| compound | space group | case | method | result |
|---|---|---|---|---|
| Ga3AlO6 | R3 | neutral Ga-site vacancy (V_Ga) (site 2 of 3), 40-atom cell, μi = μi(pure element) | r²SCAN | formation energy 9.63 eV |
| Sr2CuO3 | Immm | (001) surface, thickness t = 6.3 Å | GGA-PBEsol | work function 2.11 eV |